Calculations on C26H36CoN2O14 [P-1, #2] with r2SCAN+rVV10 yield a magnetization of 0.052 T.

Calculations on Na2UNp2S6 [C2/m, #12] with r2SCAN+rVV10 yield a magnetization of 0.42 T.